| crystal | space group | case | method | average relaxation-induced bond strain with respect to the ideal as-cut geometry [%] | maximum internuclear distance across the wire [Å] |
|---|---|---|---|---|---|
| IrAl | Pm-3m, no. 221 | freestanding 2-nm-diameter nanowire oriented along the [111] direction, wire stoichiometry Al61Ir61, 122 atoms in the 1D unit cell | DFT-r2SCAN | -0.5 | 19.2 |